Computed values

Compound & Symmetry & Case & Method & Remark & Result & experimental value \\
\hline
monoclinic Sr$_2$P$_2$S$_6$ & P2$_1$/c & P 2p3/2 core-level photoemission & HSE & - & core-level binding energy referenced to the VBM 130.06 eV & - \\
WAl5 & P6322 & at 300 K & r²SCAN & - & cubic anharmonic force as a percentage of the harmonic force at classical thermal displacements 13; percent 4-phonon contribution to τ⁻¹ of heat-carrying phonons 3; percentage of lattice thermal conductivity from wave-like tunnelling 3 & - \\
tetragonal LaOI (lanthanum oxyiodide) & P4/nmm & at 600 K & r²SCAN+rVV10 & - & median heat-carrier speed in the least thermally conductive direction 0.68 km/s; median relaxation time of heat-carrying phonons along the lowest-κ direction 6.0 ps & - \\
LiNO3 & R-3c & - & r²SCAN & - & E$_{form}$ -1.03 eV atom⁻¹ & formation enthalpy -483.1 kJ/mol (298 K) \\
triclinic Mg$_2$SnVO$_6$ & P1 & - & r²SCAN+U & without LO-TO splitting & highest phonon wavenumber at q = 0 (without LO–TO splitting) 735 1/cm & - \\
LaScGe & I4/mmm & - & r²SCAN & - & single-axis rms displacement u$_{rms}$ (La, 0 K) 0.037 Å; single-axis rms displacement u$_{rms}$ (Sc, 0 K) 0.051 Å; single-axis rms displacement u$_{rms}$ (Ge, 0 K) 0.043 Å & - \\
InN (indium nitride) & - & electrons in the conduction band & r²SCAN + SOC & The undoped crystal's own electrons and holes change the coefficient by 10 μV/K or more up to 10¹⁸ per cm³ at 600 K and up to 10¹⁹ at 900 K, and the second set's often at heavier doping and lower temperature too. Those values hang on the gap, and on giving electrons and holes the same relaxation time. r2SCAN usually makes a gap too narrow. HSE06 gives these bands a gap of 0.68 eV & maximum S²σ/τ at room temperature 0.50 ×10¹⁰ W/(m K² s); maximum S²σ/τ at 600 K 1.9 ×10¹⁰ W/(m K² s); maximum S²σ/τ at 900 K 3.9 ×10¹⁰ W/(m K² s) & - \\
monoclinic BaSc$_2$Si$_3$O$_{10}$ & P2$_1$/m & - & r²SCAN & - & dω_max/dP 3.5 cm-1/GPa; mode Grüneisen parameter γ(ω$_{max}$) 0.37; lowest mode Grüneisen parameter γ$_i$, excluding modes below 50 cm-1 -1.4; elastic bulk modulus 115 GPa & - \\
LaAuSn & P63mc & - & r²SCAN & - & dω_max/dP 2.9 cm-1/GPa; mode Grüneisen parameter γ(ω$_{max}$) 1.20; lowest mode Grüneisen parameter γ$_i$, excluding modes below 50 cm-1 1.2; elastic bulk modulus 66 GPa & - \\
orthorhombic VSi$_2$ (vanadium disilicide) & Fddd & - & r²SCAN & - & percentage change in lattice constant a for a volume change of 1% 0.31; percent change in lattice parameter b per 1% change in volume 0.48; percent c-axis strain at 1% volumetric strain 0.22 & - \\
monoclinic Li$_5$TaO$_5$ & C2/m & holes & HSE06 + SOC & - & Seebeck coefficient (1e+18 cm⁻³ doping, 300 K) 728 μV/K; Seebeck coefficient (1e+19 cm⁻³ doping, 300 K) 530 μV/K; Seebeck coefficient (1e+20 cm⁻³ doping, 300 K) 333 μV/K; Seebeck coefficient (1e+21 cm⁻³ doping, 300 K) 150 μV/K & - \\
A15 Mo3Al & Pm-3n & Al 2p core level, reference: aluminium, in space group 225 & r²SCAN & - & Fermi-level-referenced binding energy (BE) 71.61 eV; core-level shift (CLS) -1.09 eV; initial-state core-level shift -1.52 eV; core-hole screening contribution to the binding energy shift 0.42 eV & - \\
tetragonal Al$_8$Si & I4/mmm & - & r²SCAN & - & electron–phonon mass-enhancement parameter λ 0.54; proportion of the total e-ph coupling strength λ carried by the three lowest-lying branches 19 %; superconducting critical temperature T$_c$ 2.6 K; superconducting critical temperature T$_c$ (anisotropic calculation) 2.8 K; McMillan superconducting critical temperature 2.9 K; Tc (Allen-Dynes) 3.0 K & - \\
orthorhombic SrLaGa$_3$O$_7$ & Cmm2 & - & r²SCAN & - & heat capacity per unit mass at constant volume and 298 K 0.426 kJ/(kg K) & - \\
orthorhombic YBi$_3$V$_4$O$_{16}$ & C222 & - & r²SCAN & signs depend on the cell's orientation & piezoelectric strain coefficient d$_{14}$ -2.2 pC/N; piezoelectric strain coefficient d$_{25}$ 4.6 pC/N; piezoelectric strain coefficient d$_{36}$ 2.6 pC/N & - \\
AgMg2InTe4 & I-42m & electrons & HSE06 + SOC & - & Seebeck coefficient (1e+18 cm⁻³ doping, 900 K) -459 μV/K; Seebeck coefficient (1e+19 cm⁻³ doping, 900 K) -274 μV/K; Seebeck coefficient (1e+20 cm⁻³ doping, 900 K) -152 μV/K & - \\